First-principles data

When yttrium scandium nitride (Y3Sc4N7) (space group Cm, #8) is calculated with r²SCAN, the cell volume per atom is 12.9 Å³/atom.
When ruthenium manganese oxide (RuMnO4) (space group Cmmm, #65) is calculated with DFT-LDA (remark: doubtful), the magnetic moment is 0.29 μ_B/atom.
We ran MACE-MPA-0 (machine-learned potential) on Al3P2As (space group P3m1, #156) ((0001) biaxial strain, ε = -0.8%) and found that its cell volume per atom is 21.3 Å³/atom.
When copper gallium chloride (CuGaCl4) (space group P2/m, #10) is calculated with PBE+D3(BJ), the calculated band gap is 0.61 eV.
We ran r²SCAN on ordered Ta0.75Nb0.25N (space group C2, #5) and found that its shortest bond length from Nb to its first coordination sphere is 2.223 angstrom and its maximum distance from Nb to its first-shell neighbors is 2.271 angstrom.
We ran GGA-PBEsol on Hf2GeSiO8 (space group I-4) (-1.2% biaxial strain in the (110) plane) and found that its unit cell dimension c is 10.28 angstrom, its ρ_calc is 8.298 g/cm³, its avg. NN distance r_NN is 1.780 angstrom, its shortest bond length from Ge to its first coordination sphere is 1.765 angstrom, its maximum distance from Ge to its first-shell neighbors is 1.769 angstrom and its ε_⊥ (normal to the (110) plane) is 1.050 %.
When ordered W0.25Mo0.75O3 (space group Pm, #6) ((001) biaxial strain, ε = -1%) is calculated with rev-vdW-DF2, the calculated band gap is 1.17 eV.
Experimentally, Cu2In (P63/mmc) has a formation enthalpy of -24 kJ/mol (η). When eta-Cu2In is calculated with GGA-PBEsol, the heat of formation is 0.07 eV per atom.
We ran GGA-PBEsol on beta-NiAl (+3.6% [001] uniaxial strain) and found that its lowest zone-centre optic mode frequency (negative when imaginary) is 296.1 cm⁻¹.
When yttrium indium aluminum nitride (Y2InAlN4) (space group P2/m, #10) is calculated with GGA-PBEsol, the calculated minimum direct band gap is 1.502 eV.
We ran GGA-PBE on B2 NiMn (space group Pm-3m, #221) and found that its DOS within ~0.2 eV of E_F is 0.777 states/eV per atom, its degree of spin polarisation around E_F is -66.77 % and its largest local spin magnetic moment μ_spin is 3.397 Bohr magnetons.
We ran GGA-PBE on HfZrO4 (space group Pc) (on the lattice of HfTiO4) and found that its avg. NN distance r_NN is 2.021 angstrom and its ⟨d⟩ from the Zr site to its 5 NNs is 2.081 angstrom.